Simulation summary

Compound	Symmetry	System	Theory	Remark	Result
Sr2Zn2OSe2F2	I4/mmm	-	DFT-PBEsol	doubtful	hole conductivity effective mass (directional harmonic mean) 6.630 m_e
hexagonal BeNaAs	No. 187	-	WC	-	hole conductivity effective mass (directional harmonic mean) 0.521 m_e
trigonal TiSi2C3	No. 156	-	DFT-PBEsol	-	hole conductivity effective mass (directional harmonic mean) 0.748 m_e; G_VRH 80.89 GPa; Hill-averaged Young's modulus 213.8 GPa; elastic stiffness c11 389.7 GPa; elastic stiffness c12 113.3 GPa
tetragonal ordered CdSe0.125Te0.875	No. 115	-	BLYP+D3(BJ)	-	hole conductivity effective mass (directional harmonic mean) 0.156 m_e
alpha-lithia	-	+4.5% [111] uniaxial strain	DFT-r2SCAN	-	hole conductivity effective mass (directional harmonic mean) 1.441 m_e
monoclinic CdAsO2Cl	No. 11	-	PBEsol+D3(BJ)	-	hole conductivity effective mass (directional harmonic mean) 1.445 m_e
rhombohedral AuYO2	No. 166	-	mBJ	doubtful	hole conductivity effective mass (directional harmonic mean) 0.674 m_e
rhombohedral ordered Ca2AsCl0.5I0.5	No. 166	-	DFT-PBEsol	-	hole conductivity effective mass (directional harmonic mean) 0.556 m_e; G_VRH 20.59 GPa; Hill-averaged Young's modulus 51.55 GPa; elastic stiffness c11 70.32 GPa; elastic stiffness c12 23.43 GPa
orthorhombic TiMgCu2S2Se2	No. 42	-	DFT-r2SCAN	doubtful	hole conductivity effective mass (directional harmonic mean) 0.963 m_e
SrCaZr2O6	Imm2	-	mTASK	doubtful	hole conductivity effective mass (directional harmonic mean) 0.873 m_e
orthorhombic La2MgBaO5	No. 71	-	vdW-DF-cx	-	hole conductivity effective mass (directional harmonic mean) 1.998 m_e
monoclinic ordered Cd0.2Mg0.6Zn0.2S0.4Te0.6	No. 8	-	r2SCAN+rVV10	-	hole conductivity effective mass (directional harmonic mean) 0.630 m_e; energy of mixing ΔE_mix (reference states: CdZn4S2Te3 and CdMg4S2Te3, both in space group Cm) 37.35 meV atom⁻¹
hexagonal IrKS2	No. 194	-	v2-sregTM	-	hole conductivity effective mass (directional harmonic mean) 1.013 m_e
trigonal Al5InP6	No. 156	-	DFT-PBEsol	-	hole conductivity effective mass (directional harmonic mean) 0.388 m_e; G_VRH 41.36 GPa; Hill-averaged Young's modulus 106.4 GPa; elastic stiffness c11 143.2 GPa; elastic stiffness c12 58.56 GPa
hexagonal Al3NP2	No. 186	-	HLE17	-	hole conductivity effective mass (directional harmonic mean) 0.503 m_e
cubic Sn6SiO8	No. 216	-	r2SCAN+rVV10	doubtful	hole conductivity effective mass (directional harmonic mean) 1.468 m_e